First-principles data

## radium sulfide Ra$_{4}$S$_{3}$ in Pm$\bar{3}$m, #221
r²SCAN+rVV10 results
E$_{f}$: -1.92 eV per atom

## layered double perovskite MnCs$_{4}$Sb$_{2}$Cl$_{12}$
r²SCAN+U+rVV10 results
E$_{f}$: -1.74 eV per atom